DFT results

HSE06 hybrid DFT predicts that a silicon dangling bond back-bonded to three N atoms with an Br atom added, near the interface of SiO$_{2}$ on Si$_{3}$N$_{4}$ (6.8 Å into the a-Si$_{3}$N$_{4}$ from interface 1) (remark: one site in one model; the passivant doesn't stay bonded at the defect; the defect moves or rebonds away from this site; its rebonding leaves an atom further out short of a bond) has a total spin magnetisation in charge state +2 of 0.00 μ_B, a shortest bond length of the Br atom, to N, charge state +2 of 1.865 angstrom and an IAO atomic charge of Br for the defect in charge state +2 of 0.25 e.